Computed values

compound  symmetry  case  method  remark  result
(110)-oriented MoNb5 surface  P4/mmm  6.9 Å film  HISS  -  electronic density of states near the Fermi level (within about 0.2 eV) 0.784 states/eV per atom
Rb2NaZrOF5  I4mm  -  HSE06 hybrid DFT  -  unit cell dimension a 6.185 Å
(101)-oriented AgLaF4 surface  P4/mmm  13.2 Å film  r²SCAN+D3(BJ)  -  ionisation energy 6.23 eV
Sr8Te3SeH8  C2/m  -  PET-OMat-S (machine-learned potential)  -  transverse acoustic velocity vT in polycrystalline form 2.047 km s⁻¹; Debye temperature from elastic constants 241.3 K
fergusonite-type MoCaO4  -  rhenium replacing molybdenum (Re_{Mo}), 1 in 4  r²SCAN+rVV10  -  substitutional energy 2.41 eV
NbWMo2Te8  P-6m2  Sb substituting for Te (site 4 of 4), 1 in 32  r²SCAN+rVV10  -  unit cell dimension a 3.583 Å; lattice parameter c 27.95 Å; average nearest-neighbor distance at the 3-coordinate dopant site 2.744 Å; relative variation of the volume per atom -0.701 %
(010)-oriented BiMnCuSe3 surface  P21/m  7.8 Å film  PBEsol+DMFT  not the ground state  largest long-lived d-shell local moment in the paramagnetic state 4.768 Bohr magnetons; largest instantaneous d-shell magnetic moment 4.793 Bohr magnetons
CdNa6Ge2  C2/m  neutral sodium-on-cadmium antisite (Na_{Cd}), 36-atom cell, from the pure elements  r2SCAN meta-GGA  -  defect formation enthalpy ΔHf 0.90 eV